## ordered Ga0.75Al0.25P (space group P-43m), point defect Li_{Ga}, chemically ordered alloy
HSE06 results
distance from the Li atom to its nearest neighbour, P (charge 0): 2.35 Å
displacement of the Li atom from the lattice site (charge 0): 0.05 Å
distance from the Li atom to its nearest neighbour, P (charge -1): 2.35 Å
displacement of the Li atom from the lattice site (charge -1): 0.02 Å
distance from the Li atom to its nearest neighbour, P (charge -2): 2.36 Å
displacement of the Li atom from the lattice site (charge -2): 0.01 Å